β-Si3N4, scandium-on-silicon substitution, charge -1, no free-carrier scattering, 1e20 defects/cm³ / r2SCAN + T-matrix and Boltzmann transport (remark: this method missed its lab check on dopants that give free carriers; the defect's scattering is probably a little low; this method makes the pure crystal's conductivity far too high) / mean phonon-defect scattering rate (2 THz): 1.7 ns⁻¹ / mean phonon-defect scattering rate (3 THz): 27 ns⁻¹ / mean phonon-defect scattering rate (4 THz): 82 ns⁻¹ / mean phonon-defect scattering rate (6 THz): 210 ns⁻¹ / mean phonon-defect scattering rate (8 THz): 180 ns⁻¹ / mean phonon-defect scattering rate (12 THz): 130 ns⁻¹
interstitial O2 molecule in amorphous In-Ga-Zn oxide (In:Ga:Zn = 1:1:2), at a site beside a void where it rests at charge 0 as a triplet O2 molecule, with O bonded to no metal, and O bonded to no metal / DFT-HSE06 (remark: a learned potential made the glass; not checked against measurements, and a related check on crystals missed; one site in one model; includes a lasting rearrangement of the glass) / transition level below conduction band (0/-2): 0.84 eV / transition level below conduction band (-1/-2): 1.04 eV
amorphous Al2O3 with 7.2×10¹⁴ OH/cm², reaction O-H* + Mo(NtBu)2(NMe2)2 → O-Mo(NtBu)2(NMe2)* + HNMe2 (Mo(NtBu)2(NMe2)2 = bis(tert-butylimido)bis(dimethylamido)molybdenum) at a full inhibitor layer of bis(dimethylamino)dimethylsilane (bound by SiMe2(NMe2)2 + H* → SiC4H12N* + C2H7N; 1.8 per nm²), 1.11 nm² cell, gas at 10 Pa / transition-state theory on rev-vdW-DF2//r2SCAN+rVV10 (remark: not checked against measurements; an unconfirmed saddle; crowded by its periodic images; one patch of a glass that a learned potential made; the slab has a lower form; with estimated vibrations) / Arrhenius activation energy of the reaction from the adsorbed state (250 °C): 1.29 eV / log10 of the rate constant of the reaction from the adsorbed state in s⁻¹ (250 °C): -3.0
Si0.5Ge0.5(100)-(2×1) with Cl-capped dimers (one Cl per dimer atom) and adsorbed SiCl4, coverage 0.82 per nm², intact / rev-vdW-DF2//r2SCAN+rVV10 (remark: not checked against measurements; one random arrangement of the alloy) / adsorption energy (negative if bound): -0.26 eV
Ru2Al3 (No. 139), native ruthenium interstitial, in an open site, not as a dumbbell, lowest such form found / RPBE + dilute-defect thermodynamics (remark: not checked against measurements; uses lower magnetic states in which it wasn't relaxed) / effective (Arrhenius) formation energy at 300 °C (stoichiometric crystal): 5.72 eV / effective (Arrhenius) formation energy at 300 °C (0.2 at.% excess Al): 6.78 eV / effective (Arrhenius) formation energy at 300 °C (0.2 at.% excess Ru): 4.65 eV
amorphous HfO2 with 6.7 OH per nm², reaction O-H* + HfCp(NMe2)3 → O-Hf(C5H5)(NMe2)2* + HNMe2 (HfCp(NMe2)3 = (cyclopentadienyl)tris(dimethylamido)hafnium) at a full inhibitor layer of pyrrole (bound by pyrrole + OH* → C4H4N* + H2O; 3.3 per nm²), less one molecule per cell,, 1.19 nm² cell, gas at 10 Pa / transition-state theory on r2SCAN+rVV10 (remark: not checked against measurements; a spectator ligand has slipped on or left its metal; an unconfirmed saddle; one patch of a glass that a learned potential made; the separated products may be too high; with estimated vibrations) / log10 of the net rate per site in s⁻¹, ignoring competing reactions (150 °C): -6.0 / log10 of the net rate per site in s⁻¹, ignoring competing reactions (250 °C): -5.6 / log10 of the net rate per site in s⁻¹, ignoring competing reactions (350 °C): -5.9
cubic BAs (F-43m), interstitial P, charge -1 / DFT-r2SCAN / on-site force constant of P (softest direction): 9.6 eV/Å² / on-site force constant of P (intermediate direction): 23.5 eV/Å² / on-site force constant of P (stiffest direction): 30.8 eV/Å²
Co atom inserted into amorphous TiO2, charge +2, mean over cells / DFT-r2SCAN (remark: not checked against measurements; a learned potential made the glass; a saddle is unconfirmed) / barrier to migrate 10 Å from its lowest site: 2.06 eV
aqueous germanium–hydrogen bond oxidation in the Ge(SiH3)(OH)2–H cluster model of SiGe with HO2⁻ as the oxidizing agent, 3 further explicit waters, etchant at 1 mol/L, one-step oxidation / ωB97M-V/SMD//B3LYP-D4 (remark: this method missed its lab check; probably too high, as this functional overestimates saddles with a long O-O bond) / electronic energy of the transition state relative to the separated reactants (Ge-O forms, H-O forms, Ge-H breaks and O-O breaks): 45.5 kJ/mol
H interstitial at the SiO2/Si0.5Ge0.5(001) interface (Si0.5Ge0.5 strained to Si), 1.8 Å into the amorphous SiO2 from interface 1, bonded to 1 Si at charge +1, bonded to 1 Si at charge -1 / DFT-HSE06 (remark: one site in one model) / net spin moment (charge state 0): 1 μB / length of the H atom's shortest bond, to Si (charge state 0): 1.46 Å / intrinsic atomic orbital (IAO) charge of the H atom (charge state 0): -0.21 e / largest Hirshfeld spin of one atom, on Ge (charge state 0): 0.50 μB
Al(NMe2)3 adsorbed on Ru(0001), with a quarter layer of O in hcp hollows (2×2), coverage 0.99 per nm², intact / vdW-DF2 (remark: not checked against measurements; counts from the monomer, though the vapour can be largely dimers) / adsorption energy (negative if bound): -2.24 eV
Y3Pt2Ga9 (No. 71), r2SCAN structure, axes a < b < c / PBEsol + Boltzmann transport with a constant relaxation time (remark: the same calculation in r2SCAN missed its lab check on Hall coefficients for a constant mean free path; a component's sign depends on the scattering that is assumed; so anisotropic that a polycrystal's value can lie far from the mean) / ordinary weak-field Hall coefficient at 295 K (negative if electron-like) (field along a): 1.23 ×10⁻¹⁰ m³/C / ordinary weak-field Hall coefficient at 295 K (negative if electron-like) (field along b): 1.67 ×10⁻¹⁰ m³/C / ordinary weak-field Hall coefficient at 295 K (negative if electron-like) (field along c): 1.13 ×10⁻¹⁰ m³/C / ordinary weak-field Hall coefficient at 295 K (negative if electron-like) (averaged over directions): 1.34 ×10⁻¹⁰ m³/C
clean (0001) facet of Co, reaction [C5H7O2]* + Hf(NMe2)4 → NMe2* + [C5H7O2]Hf(NMe2)3* (Hf(NMe2)4 = tetrakis(dimethylamido)hafnium) at a full inhibitor layer of acetylacetone (enol) (bound by Hacac → C5H7O2* + ½ H2; 2.7 per nm²), less one molecule per cell,, 1.47 nm² cell / r2SCAN+rVV10 (remark: not checked against measurements; from a constrained structure, not a true saddle) / transition-state energy (relative to the separated reactants): -0.20 eV / activation barrier (from the adsorbed state): 0.53 eV
reaction producing Sn(OH)4 plus ZnF(OH)(H2O)2 from Zn(OH)(OSn(OH)3)(H2O)2 and HF in aqueous medium, undissociated molecules at 1 mol/L in pure water, no explicit solvent / r2SCAN-D4/SMD//B3LYP-D4 (remark: checked against only a few measurements; the continuum hydrates HF too weakly) / Gibbs energy of reaction at 25 °C: -49.7 kJ/mol
a vacancy of N beside a vacancy of N in free-standing monolayer h-BN / rev-vdW-DF2 / most stable charge with Fermi level in mid gap: 0.00 e
MoSi2 (I4/mmm), Au migration by the interstitial mechanism / optB86b-vdW on r2SCAN geometries (remark: not checked against measurements) / migration barrier (within the (001) plane): 1.38 eV / upper bound on the migration barrier (in all three dimensions): 3.34 eV